trigonal Nb2N (P-31m), vacancy-mediated migration of lanthanum, substitutional on the Nb site, paired with V_Nb
functional: optB86b-vdW on r2SCAN geometries
remark: not checked against measurements
solute–vacancy binding enthalpy at 0 K (positive when the pair is bound): 1.16 eV

C₃≡Si• defect near the nitrided SiO2/4H-SiC interface on the (0001) and (000-1) faces, 0.7 Å into the 4H-SiC from interface 1, the Si face, (0001), of 4H-SiC against nitrided SiO2, total charge 0, reaction: Si-F + H2O → Si-OH + HF
functional: r2SCAN meta-GGA
remark: one path at one site in one model; an end point may not be fully relaxed; the path dips below its start; not checked against measurements
initial state (IS) energy with the noninteracting neutral passivated defect and H2O gas molecule as the reference: 0.29 eV

rutile TiO2, Pd(Ti) defect, charge +1, spin 1/2, about C1 symmetry, nucleus: Ti with 6 O at 1.82 to 2.19 Å, 2.19 Å from the atom with the most spin
functional: r2SCAN on HSE06 geometries
remark: not checked against measurements; a lower, rearranged state exists
quadrupole coupling constant eQV_zz/h for titanium-47: -17.4 MHz

amorphous In-Ga-Zn oxide (In:Ga:Zn = 1:1:4), Zn atom (bonded to 4 O; 3.81 Å from the defect) at an O vacancy (charge 0; the missing O was bonded to 4 Zn; nearest metals Zn at 1.6 Å, Zn at 1.7 Å, Zn at 1.8 Å, Zn at 1.8 Å and Ga at 3.5 Å)
functional: r2SCAN meta-GGA
remark: such values missed their lab check; a learned potential made the glass
⁶⁷Zn NMR quadrupolar coupling parameter C_Q: -29.7 MHz
η_Q: 0.65